We ran DFT (r2SCAN) on Rb₃PaO₄ [Cmmm] and found that its electrons per atom (filled shells, O 2p) is 4.9 and its band centre from the valence band top (filled shells, O 2p) is -1.65 eV. When BaPdGe2 [R-3m] is calculated with DFT (r2SCAN), the electrons per atom (filled shells, Ba 5p) is 5.9, the band centre from the Fermi level (filled shells, Ba 5p) is -13.74 eV, the electrons per atom (filled shells, Pd 4d) is 9.3, the band centre from the Fermi level (filled shells, Pd 4d) is -3.49 eV, the electrons per atom (filled shells, Ge 4s) is 1.6 and the band centre from the Fermi level (filled shells, Ge 4s) is -8.31 eV. When NiCr₅O₉ [P3̄] is calculated with r2SCAN+U, the electron density of states mass is 3.6 m_e, the effective density of conduction states at 300 K is 1.7e+20 per cm³, the distance to the next conduction band of its spin is 2.20 eV, the hole mass is 20 m_e, the hole density of states mass is 22 m_e and the effective density of valence states at 300 K is 2.7e+21 per cm³. When HfAsS [Immm] is calculated with DFT (r2SCAN), the states at Fermi level with spin-orbit coupling is 0.16 per eV per atom. When ZrP₂S₆ [P4₂/m] is calculated with r2SCAN with spin–orbit coupling, the valence spin splitting is 0.00 meV, the valence spin splitting coefficient α is 0.00 eV Å, the conduction spin splitting is 0.00 meV and the conduction spin splitting coefficient α is 0.00 eV Å. We ran r2SCAN+rVV10 on NaAg₅Br₈ [I4̄] and found that its interband ε2 (0.5 eV) is 14, its interband ε2 (0.75 eV) is 6.8, its interband ε2 (1 eV) is 3.9, its interband ε2 (1.25 eV) is 3.7, its interband ε2 (1.5 eV) is 2.2 and its interband ε2 (2 eV) is 0.62. When Sr₃Rh₄Sn₄ [I4̄3m] is calculated with DFT (r2SCAN), the field gradient Vzz (Sn) is -17.1 ×10²¹ V/m² and the field gradient's asymmetry (Sn) is 0.00. When Nb₈V [I4/mmm] is calculated with DFT (r2SCAN), the electrons per atom (filled shells, Nb 4d) is 4.3, the band centre from the Fermi level (filled shells, Nb 4d) is -1.69 eV, the electrons per atom (filled shells, V 3d) is 3.8 and the band centre from the Fermi level (filled shells, V 3d) is -1.44 eV. When Ni₇Ga [Fm3̄m] is calculated with DFT (r2SCAN), the nearest neighbours (Ni–Ga) is 2.48 Å and the nearest neighbours (Ni–Ni) is 2.48 Å. When ZrPtGa [P6̄2m] is calculated with DFT (r2SCAN), the unscreened plasma energy of free electrons is 3.22 eV, the least unscreened plasma energy over polarisations is 0.84 eV, the lowest plasmon is 15.54 eV, the sunlight absorbed by an opaque piece is 46 %, the daylight through a 10 nm film is 16 % and the width of hyperbolic range is 0.53 eV. We ran DFT (r2SCAN) on Li₄SnSb₂ [R3̄m] and found that its electron density of states mass is 0.87 m_e, its effective density of conduction states at 300 K is 2e+19 per cm³, its distance to the next conduction band is 0.19 eV, its hole mass is 0.42 m_e, its hole density of states mass is 1.8 m_e and its effective density of valence states at 300 K is 6e+19 per cm³. We ran DFT (r2SCAN) on Ca₆Cu₂Si₇ [C2/m] and found that its mean Bader charge (Ca) is 1.35 e, its mean Bader charge (Cu) is -0.42 e and its mean Bader charge (Si) is -1.03 e.